Simulation summary

stillwellite-type lead borophosphate | r2SCANh | theoretical band gap: 5.90 eV
BaLaAlO4 (P212121) | HSE | theoretical band gap: 6.07 eV
YRu2Ge2 (I4/mmm) | r²SCAN | theoretical band gap: 0.00 eV
copper cobalt tin sulfide (I-42m) | HSE | theoretical band gap: 1.53 eV